| crystal | symmetry | case | theory | remark | result |
|---|---|---|---|---|---|
| Ta4NiPt3Si4 (tantalum nickel platinum silicide) | P-43m | - | PET-OMat-S (machine-learned potential) | - | volume 17.2 Å^3/atom |
| ZrTiSe2Te2 | - | Br substituting for Te (site 4 of 4) in a sheet, 1 in 12 | HSE06 | doubtful | mean density of states in a window of roughly ±0.4 eV centred on E_F 0.298 states/eV per atom |